DFT results

At the GGA-PBEsol level, the point defect Vac_Sr^0 in Sr2HfSnO6 (strontium hafnium tin oxide) [I4/m, no. 87] (30-atom simulation cell) shows a net spin moment of the cell of 1.989 μB and a largest spin moment on one atom of 0.157 μB.